Eu4SeTe3 (space group R-3m) was studied in DFT-r2SCAN (remark: without LO-TO splitting), where its top optical phonon equals 138 cm⁻¹.

Within MS-B86bl, orthorhombic SrSbAs (space group Cmcm, No. 63) (remark: doubtful) is found to have a density of states within about 0.2 eV of the Fermi level of 0.275 states/eV per atom.

triclinic GePb2Si2C4Sn (space group P1, No. 1) (+1% strain along the [001] axis, no transverse cell relaxation) was studied in OFR2, where its theoretical smallest direct gap equals 0.409 eV.

Within MACE-MPA-0 (machine-learned potential), tetragonal NaCdPSe4 (space group I-4, No. 82) (remark: doubtful: it relaxed to a cell whose proportions differ from the given one's by over 8%) is found to have an energy of formation of -0.46 eV per atom.

monoclinic Sn2Ge2S3Te (space group Pm, No. 6) was studied in rev-vdW-DF2, where its bulk modulus equals 28 GPa.

Within DFT-r2SCAN, MgAgZn2 (space group I-4m2) is found to have an elastic constant C13 of 74.96 GPa, an elastic constant C33 of 80.27 GPa, an elastic constant C44 of 39.63 GPa, a Drude plasma energy (mean over directions) of 7.502 eV, a Drude plasma energy (in the basal plane) of 7.698 eV and a Drude plasma energy (along c) of 7.092 eV.

MgCd2Hg2S5 (space group Imm2) was studied in PET-OMAD-S (machine-learned potential), where its energy of formation equals -0.61 eV per atom.

Within DFT-PBEsol, tetragonal SnGeS4 (space group P-42c, No. 112) (remark: doubtful) is found to have a static permittivity of 10.4.

rhombohedral Pb3SnSe4 (space group R-3m, No. 166) was studied in DFT-PBEsol, where its lattice constant a equals 4.284 Å, its lattice constant c equals 42.00 Å, its density equals 7.881 g/cm³ and its mean distance to the nearest neighbour equals 3.021 Å.

Within DFT-HSE06, tetragonal Fe8Co2SnSi (space group I4/mmm, No. 139) is found to have a theoretical band gap of 0.00 eV.

tetragonal RuO2 (ruthenium dioxide) (space group P42/mnm, No. 136) ((001) biaxial strain, ε = -2.25%) was studied in DFT-PBEsol, where its lowest optical phonon at the zone centre (negative if imaginary) equals 166.5 cm⁻¹.

monoclinic BaSrAg4S4 (space group C2/m, No. 12) was studied in DFT-HSE06, where its volume equals 23.4 Å³ per atom.